orthorhombic GaNi2Sc2 (space group Immm), at the lattice parameters of Sc2Ni2Si by PET-OMat-S (machine-learned potential) -> lowest zone-center optical phonon frequency (negative if imaginary) 100.9 cm⁻¹
cubic zinc peroxide, under biaxial strain of +1% in the (110) plane by PET-OMat-S+D3(BJ) (machine-learned potential) -> E_strain 1.378 meV/atom, average in-plane normal stress (+ tensile, − compressive) 2.258 GPa
trigonal AlB7N8 (space group P3m1), (0001)-plane biaxial strain: +1%, cell clamped out of plane by r2SCAN -> E_strain 3.380 meV/atom, average in-plane normal stress (+ tensile, − compressive) 8.953 GPa
tetragonal Al7Ba2Si (space group P-4m2) by PET-OMat-S (machine-learned potential) -> second-order elastic constant C44 31.56 GPa, Hill-averaged Poisson ratio 0.289, vL (polycrystal) 4.973 km s⁻¹, S-wave velocity of the polycrystalline material 2.710 km s⁻¹, Debye temperature from elastic constants 314.4 K
ZrWSi (space group Fmmm) by PBEsol -> lowest zone-center optical phonon frequency (negative if imaginary) 86.38 cm⁻¹, EPC constant λ 0.570, mean free path of electrons at 300 K 3.131 nm
BeIn2SnAs2P2 (space group C2) by HISS+SOC (remark: without LO-TO splitting) -> top zone-centre optical mode 535 cm⁻¹
CaMg2N2O8 (space group P-3) by HSE06 -> theoretical E_gap 6.86 eV
monoclinic magnesium hexafluorotitanate (space group C2/m) by PBEsol (remark: doubtful) -> directionally averaged hole effective mass (harmonic mean) 3.158 m0
cubic CaBa2SeO6 (space group Fm-3m) by r2SCAN -> mass per unit volume 5.892 g/cc, ⟨dNN⟩ 2.082 Å, a 8.203 Å, average nearest-neighbor distance at the 6-coordinate Ca site 2.285 Å
cubic InSr3O (space group Pm-3m), at the lattice parameters of Ba3InO by LDA -> electronic DOS in a window of about ±0.2 eV centered on the Fermi energy 0.912 states/eV per atom
Ti2VSn (space group P4/mmm) by optB86b-vdW -> electronic DOS in a window of about ±0.2 eV centered on the Fermi energy 0.824 states/eV per atom, Fermi-surface average of vF 2.915 10⁵ m/s
cubic SnScBa2O6 (space group Fm-3m) by LDA -> electronic DOS in a window of about ±0.2 eV centered on the Fermi energy 0.789 states/eV per atom